DFT results

fluorine-terminated bixbyite-type In₂O₃(111) with a F surface density of 3.4 nm⁻², ligand transfer F* + SiHCl(CH3)2 → H* + SiFCl(CH3)2, which hands H to a top In atom (originally bonded to 3 O and 3 F), 1.78 nm² cell by r2SCAN+rVV10 => H-In distance at the transition state (a bond that the reaction forms) 1.81 Å, Si-F distance at the transition state (a bond that the reaction forms) 1.82 Å, Si-H distance at the transition state (a bond that the reaction breaks) 1.74 Å, F-In distance at the transition state (a bond that the reaction breaks) 3.08 Å, lower bound on the transition state's imaginary frequency 95 cm-1